{"formula": "TaNbWAl", "sg": "P4/mmm, No. 123", "case": "2:2 superlattice", "xc": "PBEsol", "enthalpy of formation [eV atom⁻¹]": -0.11}